According to TASK, a C vacancy with N in place of Si beside it near the interface of SiO2 on the polar faces of 4H-SiC (3.8 Å into the 4H-SiC from interface 1, the Si face, (0001), of 4H-SiC against SiO2) (remark: one site in one model; shallow levels aren't counted; the defect moves or rebonds away from this site; includes a wider rearrangement of the stack; a broken-symmetry spin state) has a stable charge state at the VBM of 4H-SiC of 0.00 e and a thermodynamically stable charge state with the Fermi level at the 4H-SiC CBM of -3 e.
According to HISS, an O vacancy near the Al₂O₃/4H-SiC(0001) interface (0.5 Å into the amorphous Al2O3 from interface 2, the C face, (000-1), of 4H-SiC against Al2O3, at a site bonded to 1 Al + 1 C) (remark: one site in one model; shallow levels aren't counted) has a stable charge state at the VBM of 4H-SiC of 1 e and a thermodynamically stable charge state with the Fermi level at the 4H-SiC CBM of -2 e.